Computed values

Task: estimate the RPA@r2SCAN result for CaZnPH in R-3m.
Answer: formation energy per atom -0.78 eV/atom

Q: What does PBEsol give for monoclinic W₂BaO₆ in C2/m (remark: without LO-TO splitting)?
A: The ω_max(Γ) is 754 cm-1.

Q: What does r²SCAN give for monoclinic AlZn₃ in C2/m?
A: The a-axis length is 8.777 angstrom, the lattice constant b is 2.917 angstrom, the c lattice constant is 4.713 angstrom, the ρ is 6.210 g cm⁻³, the average nearest-neighbor distance ⟨dNN⟩ is 2.634 angstrom and the ∠(a, c) of the conventional cell is 98.44 degrees.

Task: estimate the HSE06 result for RbBrCl2 in R-3m.
Answer: minimum optical phonon frequency ω_min at the Γ point (imaginary modes negative) 42.45 cm-1